With r²SCAN0, we obtain for rhombohedral BaTiO3 a calculated electronic band gap of 5.09 eV. Experimentally, BaTiO3 (phase not stated) has a band gap of 3.41 eV (polycrystal, thermal gap extrapolated to 0 K from high-temperature redox enthalpies, high-temperature equilibrium conductivity).
With LDA, we obtain for Na2RhSbSe4 (space group P2/m) (1 + 1 superlattice) a calculated electronic band gap of 0.00 eV.
With r2SCAN, we obtain for Sr4BiSbBr2 (space group No. 11) (2 + 2 superlattice) a calculated electronic band gap of 1.14 eV.
Calculations on KInAs (space group No. 12) with PBE0 yield a calculated electronic band gap of 1.45 eV.